DFT (LDA) run on wurtzite GaN co-doped with Ca (8.33% of cation sites) and Si (8.33% of cation sites), (0001) film, 0% epitaxial strain, one Ga40Ca4Si4N48 SQS supercell, single-domain state (remark: the same calculation in r2SCAN+rVV10 missed its lab check) finished: piezoelectric constant d33,f of a clamped film (along its normal) = 2.44 pm/V
DFT (PBEsol) run on wurtzite ZnO with Cd on 8.33% of the cation sites, (0001) film at 0% biaxial strain, one quasi-random Zn44Cd4O48 cell, single domain (remark: the same calculation in r2SCAN+rVV10 missed its lab check; the gap is narrow, which makes responses unsure) finished: piezoelectric constant d33,f of a clamped film (along its normal) = 6.27 pm/V